Ta<sub>2</sub>MnOs [No. 225] | r2SCAN meta-GGA | modulus of rigidity: 96 GPa | E-modulus: 255 GPa
Er<sub>4</sub>CuS<sub>3</sub> [No. 65] | r2SCAN meta-GGA | modulus of rigidity: 46 GPa | E-modulus: 118 GPa